DFT results

## carbon-doped hBN (C replacing B at (0,0), (1,1), (2,0) and N at (0,-1), (0,0), (1,1)) subjected to (+1, 0)% strain
ΔSCF with r²SCAN (spin-purified singlet) results
zero-phonon line: 1.684 eV

## neutral OV center in 3C-SiC with a back C atom under (+2, +2, −2)% strain
VASP (PBE, k-mesh) results
zero-phonon line: 0.8204 eV
Huang–Rhys parameter S: 1.48
radiative decay lifetime: 149 ns